BEEF-vdW on rev-vdW-DF2 geometries run on clean aluminum (111) surface, ordered monolayer of the carboxylic acid C7HF5O2 (R-COOH → RCOO* + ½ H2, R = pentafluorophenyl), grafting density 4.15 molecules/nm², 2 per simulation cell (remark: not checked against measurements) finished: φ (uncoated substrate) = 4.27 eV
r2SCAN+rVV10 on rev-vdW-DF2 geometries run on clean iridium (111) surface, ordered monolayer of the thiol C6H6S (R-SH → RS* + ½ H2, R = phenyl), grafting density 4.49 molecules/nm², 2 per simulation cell (remark: not checked against measurements) finished: φ (uncoated substrate) = 5.64 eV